Computed values

- SnPtPdBa in No. 160: r²SCAN hyperbolic window width 0.86 eV, ⟨ε$_{2}$^inter⟩ (800–2500 nm) 11
- ErHg2 in P6/mmm: r²SCAN hyperbolic window width 0.00 eV, ⟨ε$_{2}$^inter⟩ (800–2500 nm) 20
- SrCaRuO4 in I4mm: r²SCAN hyperbolic window width 0.90 eV, ⟨ε$_{2}$^inter⟩ (800–2500 nm) 0.19
- AlAg$_{2}$Ca$_{3}$ in No. 123: r²SCAN hyperbolic window width 0.00 eV, ⟨ε$_{2}$^inter⟩ (800–2500 nm) 22
- RbNaAl2Si2 in P4mm: r²SCAN hyperbolic window width 0.21 eV, ⟨ε$_{2}$^inter⟩ (800–2500 nm) 2.2
- AlGa$_{2}$Au$_{4}$La in No. 166: r²SCAN hyperbolic window width 0.00 eV, ⟨ε$_{2}$^inter⟩ (800–2500 nm) 55
- IrFrCl$_{6}$ in No. 166: r²SCAN+rVV10 hyperbolic window width 0.08 eV, ⟨ε$_{2}$^inter⟩ (800–2500 nm) 2.7
- GaZn$_{5}$ in No. 38: r²SCAN hyperbolic window width 0.00 eV, ⟨ε$_{2}$^inter⟩ (800–2500 nm) 47
- Sc2Pt2Ga3Al in Cm: r²SCAN hyperbolic window width 0.00 eV, ⟨ε$_{2}$^inter⟩ (800–2500 nm) 27
- Sn$_{4}$AgCu$_{3}$La$_{2}$ in No. 115: r²SCAN hyperbolic window width 0.00 eV, ⟨ε$_{2}$^inter⟩ (800–2500 nm) 26
- PdHf$_{2}$ in No. 139: r²SCAN hyperbolic window width 0.00 eV, ⟨ε$_{2}$^inter⟩ (800–2500 nm) 27
- InAgMg$_{2}$ in No. 123: r²SCAN hyperbolic window width 0.00 eV, ⟨ε$_{2}$^inter⟩ (800–2500 nm) 43
- Pd$_{2}$LaGe$_{2}$ in No. 139: r²SCAN hyperbolic window width 0.00 eV, ⟨ε$_{2}$^inter⟩ (800–2500 nm) 22
- Zn$_{5}$TiHf$_{2}$ in No. 139: r²SCAN hyperbolic window width 0.00 eV, ⟨ε$_{2}$^inter⟩ (800–2500 nm) 36
- SnZr$_{4}$N$_{2}$S in No. 187: r²SCAN hyperbolic window width 0.00 eV, ⟨ε$_{2}$^inter⟩ (800–2500 nm) 33
- Sr2Pt3InAl4 in P-4m2: r²SCAN hyperbolic window width 0.00 eV, ⟨ε$_{2}$^inter⟩ (800–2500 nm) 33
- Ag$_{2}$YLa$_{3}$ in No. 26: r²SCAN hyperbolic window width 0.00 eV, ⟨ε$_{2}$^inter⟩ (800–2500 nm) 40
- Zn$_{5}$PdCa$_{2}$ in No. 63: r²SCAN hyperbolic window width 0.00 eV, ⟨ε$_{2}$^inter⟩ (800–2500 nm) 53
- Sn$_{2}$LaSb in No. 123: r²SCAN+rVV10 hyperbolic window width 0.00 eV, ⟨ε$_{2}$^inter⟩ (800–2500 nm) 36
- In$_{3}$Pt$_{7}$ in No. 12: r²SCAN hyperbolic window width 0.00 eV, ⟨ε$_{2}$^inter⟩ (800–2500 nm) 38
- PtPd$_{9}$La$_{3}$B$_{2}$ in No. 164: r²SCAN hyperbolic window width 0.00 eV, ⟨ε$_{2}$^inter⟩ (800–2500 nm) 35
- In$_{3}$Sr$_{2}$ in No. 43: r²SCAN hyperbolic window width 0.00 eV, ⟨ε$_{2}$^inter⟩ (800–2500 nm) 38
- AsTeSe$_{4}$ in No. 12: r²SCAN+rVV10 hyperbolic window width 0.00 eV, ⟨ε$_{2}$^inter⟩ (800–2500 nm) 3.8
- Sc6As3SeS2 in C2/m: r²SCAN hyperbolic window width 0.00 eV, ⟨ε$_{2}$^inter⟩ (800–2500 nm) 2.1